Computed values

Crystal & Space group & experimental value & Method & Energy of formation [eV per atom] \\
\hline
Cu3MoAsSe3 & Pma2 & - & r2SCAN & -0.33 \\
MgTi4N5 & #87 & - & r2SCAN & -1.81 \\
Th2N3H2 & R-3m & - & r2SCAN+D4 & -1.19 \\
In7As5Te3 & #9 & - & r2SCAN+rVV10 & -0.38 \\
Sr6CaMg4O5N4 & #166 & - & r2SCAN & -1.95 \\
Zr2TaInC2 & #194 & - & r2SCAN & -0.82 \\
MgAs2O5 & P-1 & - & r2SCAN & -1.79 \\
Zr2WRe3 & R-3m & - & r2SCAN & -0.34 \\
Ti2CdN & P-3m1 & - & r2SCAN & -1.10 \\
Bi16HgZr15O56 & #1 & - & r2SCAN & -2.46 \\
MnOs & #221 & - & r2SCAN & -0.05 \\
InGeTe & #166 & - & r2SCAN+rVV10 & -0.26 \\
Ti3MoC4 & P63/mmc & - & r2SCAN & -0.82 \\
NaLi3TiTeSe3 & #62 & - & r2SCAN+rVV10 & -1.27 \\
Na3ErI6 & #5 & - & r2SCAN+rVV10 & -1.51 \\
Zr4O2N3 & #164 & - & r2SCAN & -2.40 \\
UNTe & P4/nmm & - & r2SCAN & -1.45 \\
pyrite-type SnO2 & Pa-3 & SnO2 (tetragonal, P42/mnm): formation enthalpy = -580.7 kJ/mol (298 K) & r2SCAN & -1.77 \\
TmRh2Ge2 & #139 & - & r2SCAN & -0.93 \\
SrMg23O24 & #69 & - & HSE06 & -2.74 \\
CaGa2O(BO3)2 & R-3c & - & r2SCAN & -2.54 \\
Sr3(BO3)2 & #167 & - & HSE06 & -2.95 \\
SrBiGe(OH)Se3 & C2/m & - & r2SCAN+rVV10 & -1.05 \\
CuAlS2 & #33 & - & r2SCAN+rVV10 & -0.97 \\